First-principles data

| Formula | System | Functional | Remark | Result |
|---|---|---|---|---|
| CHC(ads) on RuAl(110) with Al/Ru termination | - | rev-vdW-DF2 | - | Bader charge on the adsorbate (net) -1.44 e; ΔΦ_ads at an area of 1.01 nm² per adsorbate -0.06 eV; highest unscaled harmonic adsorbate frequency ω_max 3037 cm-1 |
| WF6 adsorbed on GaN(0001), with three F for every four top Ga atoms | coverage 0.95 per nm², intact | r2SCAN+rVV10 | the slab has an unscreened polarization field; a bond of the surface opens | Bader charge on the adsorbate (net, positive for electron loss) -0.04 e; ΔE_vac on adsorption -0.53 eV |
| H atom adsorbed on the mixed Al/Rh-terminated RhAl(110) surface with 7.9 H/nm² preadsorbed | slab cell with a surface area of 1.01 nm² | rev-vdW-DF2 | - | Bader charge on the adsorbate (net) -0.25 e; adsorption-induced work function shift Δφ -0.04 eV; highest unscaled harmonic adsorbate frequency ω_max 1742 cm-1 |
| atomic H adsorbed on Rh(111) precovered with 2.5 Me-amd per nm² | 1.57 nm² cell, Me-amd: N,N'-dimethylacetamidinate | rev-vdW-DF2 | - | Bader charge on the adsorbate (net) -0.19 e; adsorption-induced work function shift Δφ 0.01 eV; highest unscaled harmonic adsorbate frequency ω_max 1083 cm-1 |
| ScBr3 adsorbed on the Al/Sc-terminated (111) surface of Al3Sc precovered with Al at 16.4 nm⁻² | slab cell with a surface area of 1.16 nm² | rev-vdW-DF2 | the surface itself rearranges | Bader charge on the adsorbate (net) -0.75 e; adsorption-induced work function shift Δφ 0.25 eV; highest unscaled harmonic adsorbate frequency ω_max 224 cm-1 |
| NiCp2 adsorbed on Ni/Si-terminated NiSi(111) precovered with 5.2 Cl per nm² | slab cell with a surface area of 1.54 nm² | rev-vdW-DF2 | the layer rearranges into a higher form than its reference, and a lower one may exist; the search may have missed a lower arrangement of the layer | Bader charge on the adsorbate (net) -0.70 e; adsorption-induced work function shift Δφ -0.79 eV; highest unscaled harmonic adsorbate frequency ω_max 3158 cm-1 |
| SiH2I2 adsorbed on Ni-terminated δ-Ni2Si(100) (axes b < a < c) precovered with 22.9 Ni per nm² | slab cell with a surface area of 1.05 nm² | rev-vdW-DF2 | it may split as it lands | Bader charge on the adsorbate (net) 0.17 e; adsorption-induced work function shift Δφ -0.93 eV; highest unscaled harmonic adsorbate frequency ω_max 2147 cm-1 |
| CH3CHI on PF3/Mo(110) at a precoverage of 3.6 PF3/nm² | slab cell with a surface area of 1.12 nm² | rev-vdW-DF2 | - | Bader charge on the adsorbate (net) 0.12 e; adsorption-induced work function shift Δφ -0.55 eV; highest unscaled harmonic adsorbate frequency ω_max 3108 cm-1 |
| atomic H adsorbed on Co/Si-terminated CoSi(100) precovered with 4.3 PF3 per nm² | slab cell with a surface area of 1.17 nm² | rev-vdW-DF2 | - | Bader charge on the adsorbate (net) -0.16 e; adsorption-induced work function shift Δφ 0.05 eV; highest unscaled harmonic adsorbate frequency ω_max 1878 cm-1 |
| H2 adsorbed on the Al/Ir-terminated (110) surface of IrAl precovered with Al at 3.9 nm⁻² | slab cell with a surface area of 1.02 nm² | rev-vdW-DF2 | - | Bader charge on the adsorbate (net) -0.03 e; adsorption-induced work function shift Δφ -0.01 eV; highest unscaled harmonic adsorbate frequency ω_max 4255 cm-1 |
| HCO adsorbed on η2-CuAl(001) terminated by Al and Cu (axes b < c < a) | - | rev-vdW-DF2 | - | Bader charge on the adsorbate (net) -1.14 e; ΔΦ_ads at an area of 1.23 nm² per adsorbate 0.07 eV; highest unscaled harmonic adsorbate frequency ω_max 2862 cm-1 |
| hydroxylated monoclinic ZrO2(-111) with 2.3 terminal OH, 2.3 bridging OH and 2.3 H2O per nm², with CF2 adsorbed | 0.75 intact molecules per nm² | r2SCAN+rVV10 | at best metastable, as a reacted form is lower in r2SCAN+rVV10; a bond of the surface opens | Bader charge on the adsorbate (net, positive for electron loss) -0.07 e; ΔE_vac on adsorption 0.23 eV |